Calculated properties

formula & case & theory & remark & shortest bond length between an Cl atom of the adsorbate and an Ge atom of the surface [angstrom] \\
\hline
atomic Cl adsorbed on Ge(111), with one Cl on each top Ge atom & surface concentration 0.80E14 cm-2 & r2SCAN+rVV10 & a self-trapped state could be lower; the gap nearly closes, so it's sensitive to the cell and method; a bond of the surface opens & 2.17 \\